First-principles data

We ran CHGNet 0.3.0 (machine-learned potential) on ErAuCu₄ in F-43m ((001) biaxial strain, ε = -1.2%) and found that its average volume per atom is 14.8 Å³/atom.